Calculated properties

rev-vdW-DF2 gives lead oxalate (PbC₂O₄) (space group #15) a calculated lowest direct bandgap of 2.901 eV. r2SCAN0 gives Ge2BiGaTe5 (space group Cm) (on the lattice of Ge2BiSbTe5) a calculated band-gap energy of 1.4 eV. r2SCAN+SOC predicts that Ca₄Ag₃AuP₄ (space group #44) (remark: doubtful: the gap is so narrow that the bands may be crossed or inverted) has a calculated band-gap energy of 0.1 eV. WC predicts that Zr₃TaC₂N₂ (space group #166) has a density of states N(E) averaged over approximately E_F ± 0.2 eV of 0.308 states/eV per atom. HISS+SOC gives BeCd2ZnSe4 (space group R3m) (on the lattice of BeCd2ZnS4) a calculated lowest direct bandgap of 2.473 eV. r2SCAN gives AlIn₂Se₂S₂ (space group #12) an E_form of -0.7 eV per atom. GW (G0W0@r2SCAN) predicts that ordered Al₂Se₁.₅S₁.₅ (space group #8) (-0.5% uniaxial strain along [001]) has a calculated lowest direct bandgap of 2.766 eV. vdW-DF gives D022 Pd₃In (remark: without LO-TO splitting) a maximum zone-center phonon frequency (no LO-TO splitting) of 176 cm^-1.